Computed values

According to DFT-r2SCAN, the β′-Mg9Si5 (11-20) surface has a workfunction of 2.71 eV.
According to DFT-r2SCAN, antiperovskite AlY3C has a ΔEf of -0.53 eV atom⁻¹.
At the DFT-r2SCAN level, CoCaSi2 (Cmcm, #63) shows a mean atomic volume of 16.6 Å³ per atom.
At the PBEsol+U+V level, ScV2O6 (Cm) (element: V) shows a mean Hubbard parameter U from linear-response calculations of 6.53 eV, a linear-response inter-site V averaged over the ligands of 1.37 eV and a d character of the VBM (PBEsol+U+V) of 45 %.
At the HSEsol level, AlZnAsS (R3m, #160) shows a calculated VBM–CBM gap of 2.17 eV.
At the the RPA on formation and cohesion (on r2SCAN's orbitals) level, SrZrB2O6 (R-3, #148) (remark: from hcp Zr) shows a RPA energy of formation ΔEf of -3.17 eV atom⁻¹.
According to DFT-r2SCAN, the (100) surface of Ag2PbGeS4 (Ama2) has a surface energy of 0.23 J m-2.
According to DFT-r2SCAN, the (100) surface of ZrVMo (Imma) has a surface energy of 2.50 J m-2.
At the DFT-r2SCAN level, the (201) surface of Fe8Co2Cu (C2/m) shows a surface energy of 2.48 J m-2.
According to diffusion Monte Carlo on cohesion (with LDA's fixed nodes, against r2SCAN), AsPO5 (P212121) has a diffusion Monte Carlo correction to the cohesive energy of 0.04 eV atom⁻¹.
At the r2SCANh level, Hf3Sr4O10 (Cmce, #64) shows a magnetic moment per atom of 0.00 Bohr magnetons per atom.
According to r2SCAN+rVV10, Ni2Na4Rb2O5 (Pnnm, #58) has a density of 3.77 g/cc and an atomization energy per atom of 3.65 eV atom⁻¹.
According to DFT-r2SCAN, the LiNbO3-type ULiO3 (11-26) surface (remark: may be polar) has a surface energy of 1.16 J m-2.
At the DFT-r2SCAN level, MgHf2C (P63/mmc) shows a ΔEf of -0.55 eV atom⁻¹.
According to r2SCAN+U, W5Li7O16 (P1, #1) has a density of 6.94 g/cc and a ΔE vs. competing phases of 57 meV per atom.
According to DFT-r2SCAN, Cr23C6-type Ni21Sc2B6 has a density of 8.04 g/cc, a ΔE vs. competing phases of -12 meV per atom, an atomization energy per atom of 5.29 eV atom⁻¹ and a density of states at the Fermi energy of 0.51 per eV per atom.